First-principles data

Q: What does HSE06@PBE give for a sheet of ordered Sn₀.₂₅Ge₀.₇₅Se (+0.8% biaxial strain in its plane) (remark: doubtful)?
A: The electron affinity (EA) is 3.13 eV.